Simulation summary

At the rSCAN level, Cs2TaBr6 (space group P-3m1) shows a near-Fermi-level density of states (DOS, window half-width ≈ 0.2 eV) of 1.129 states/eV per atom.

According to PBEsol+D3(BJ), Cu3Ge (tricopper germanide) (space group Pm-3m) (shear strain of +1.5% between the [001] and [110] directions) has a near-Fermi-level density of states (DOS, window half-width ≈ 0.2 eV) of 0.294 states/eV per atom, an average Fermi velocity of 10.11 10⁵ m/s, an elastic strain energy of 0.734 meV per atom and a τ_shear of 1.310 GPa.

According to LDA, Ta3Pt (space group Cmmm) (under 8 GPa) has a near-Fermi-level density of states (DOS, window half-width ≈ 0.2 eV) of 0.934 states/eV per atom and an average Fermi velocity of 4.085 10⁵ m/s.

According to r2SCAN, Au2CuSn4 (space group C2/m) (under 1 GPa) has a near-Fermi-level density of states (DOS, window half-width ≈ 0.2 eV) of 0.320 states/eV per atom.

At the HSE06 level, Al5N3PSb (space group R3m) (on the lattice of Al5N3PAs) shows a near-Fermi-level density of states (DOS, window half-width ≈ 0.2 eV) of 0.124 states/eV per atom.

According to WC+SOC, Pd2Cu2Sn (space group C2/m) (+2% equibiaxial strain in (001)) has a near-Fermi-level density of states (DOS, window half-width ≈ 0.2 eV) of 0.404 states/eV per atom.

According to MS-B86bl, Zn2In2GaGe (space group P1) (+1.6% equibiaxial strain in (001)) has a near-Fermi-level density of states (DOS, window half-width ≈ 0.2 eV) of 0.336 states/eV per atom.

According to r2SCAN, TaTiCo3Cu (space group R3m) (+2.4% uniaxial strain along [0001]) has a near-Fermi-level density of states (DOS, window half-width ≈ 0.2 eV) of 1.235 states/eV per atom, an elastic strain energy of 6.994 meV per atom and a stress along the uniaxial loading direction (positive for tension) of 7.121 GPa.